Sc3Zn4Al2 [C2/m] | PET-OMAD-S (machine-learned potential) (remark: without LO-TO splitting) | highest-frequency Γ mode without LO–TO splitting: 324 cm^-1